1. trigonal LiRuF6 (space group P312, no. 149), +1% isotropic strain within the (11-20) plane: LMBJ net moment 0.4 μB per atom
2. Y6AlGaSe4 (space group C2/m), +0.5% biaxial strain in the (001) plane: hybrid DFT (HSE06) density of states within about 0.4 eV of the Fermi level 0.193 states/eV per atom, energy relative to the unstrained cell 0.450 meV/atom, mean in-plane stress, positive in tension 0.554 GPa
3. trigonal Ag2Al7 (space group P-31m, no. 162): DFT (r2SCAN) resistivity from phonons at 300 K (in the basal plane) 6.568 μΩ cm, resistivity from phonons at 300 K (along c) 7.482 μΩ cm, electron-phonon coupling constant λ 0.438, electrons' mean free path at 300 K 13.17 nm
4. cubic TiMoNiAl (space group F-43m, no. 216): SOGGA11 energy of formation -0.2 eV per atom
5. monoclinic In2Al2NP3 (space group C2, no. 5): DFT-PBEsol energy of formation -0.4 eV per atom
6. rhombohedral LuCoH6 (space group R-3m, no. 166), +0.75% isotropic strain within the (0001) plane: DFT (r2SCAN) (remark: without LO-TO splitting) top optical phonon 2074 cm⁻¹
7. rhombohedral CdPbF6 (space group R-3, no. 148), -1.5% isotropic strain within the (0001) plane: DFT (r2SCAN) energy relative to the unstrained cell 0.405 meV/atom, mean in-plane stress, positive in tension -0.298 GPa
8. orthorhombic Y2ZnAl (space group Immm, no. 71): DFT (r2SCAN) density of states within about 0.4 eV of the Fermi level 0.560 states/eV per atom
9. monoclinic YLu3O8 (space group Cm, no. 8): DFT-PBEsol (remark: doubtful) hole mass (harmonic mean over directions) 1.966 m_e
10. BaAlCuAs2 (space group I-4m2): PET-OMAD-S (machine-learned potential) (remark: without LO-TO splitting) top optical phonon 342 cm⁻¹
11. hexagonal Hf6NiGe2 (space group P-62m, no. 189), +1% uniaxial deformation along [0001], cell otherwise fixed: DFT (r2SCAN) lowest optical phonon at the zone centre (negative if imaginary) 96.50 cm⁻¹
12. TaNbAs4 (space group Cm), +3% uniaxial strain along [001]: WC volume 18 Å³ per atom